Computed values

* Al(Me-amd)Cl2 adsorbed on Al/Cu-terminated θ-CuAl2(101), Me-amd: N,N'-dimethylacetamidinate: rev-vdW-DF2 (remark: some starts fell apart, so it may be short-lived) shortest bond from adsorbate Al to surface Cu 2.36 Å, shortest bond from adsorbate Al to surface Al 3.05 Å, shortest bond from adsorbate N to surface Al 1.94 Å, shortest bond from adsorbate Cl to surface Al 2.48 Å, longest C-N bond length within the adsorbate 1.48 Å, C-C bond length within the adsorbate 1.50 Å